First-principles data

1. clean (110) facet of W, tris(dimethylamino)(methyl)silane adsorbed, 1.13 nm² cell: r2SCAN+rVV10 ΔE_ads for the molecularly adsorbed state (negative = stable) -1.98 eV
2. amorphous SiO₂ with 4.1×10¹⁴ OH/cm², dichlorobis(cyclopentadienyl)hafnium adsorbed, 1.45 nm² cell: r2SCAN+rVV10 (remark: not checked against measurements; one patch of a glass that a learned potential made; the reference surface relaxed to a lower form; the slab has a lower form) ΔE_ads for the molecularly adsorbed state (negative = stable) -1.31 eV